Calculated properties

r2SCAN+rVV10 predicts that a top Fe atom (originally bonded to 5 Cl) carrying 1 CH3 (the surface has 1 Cl fewer) on FeCl2(10-14) slab (1.50 nm² supercell) has an atomic charge of Fe from Bader analysis of 1.26 e, a Q_Bader(ligands, total) of -0.50 e, an outward displacement of the Fe atom of -0.05 Å, a length of the shortest bond between Fe and a surface atom of 2.32 Å and a number of bonds still linking the Fe atom to the surface of 3.